At the TPSS level, a neutral H interstitial in AgAl7 [R-3m] (32-atom cell, Ag-rich) (remark: doubtful: it includes the strain energy of another functional's geometry) shows a ΔE_f of 0.7 eV.

According to MACE-MPA-0 (machine-learned potential), Ni replacing Ir in IrRh7 [No. 225] (sublattice concentration 1/4) has a substitution energy of 0.1 eV.

At the HSE06+D3(BJ) level, VSnSe4 [No. 10] shows a magnetic moment per atom of 0.2 μB/atom.

At the GGA-PBEsol level, the (11-20) surface of PdNiF6 [R-3] (4.9 Å film) shows a maximum site-projected spin moment of 1.585 μB.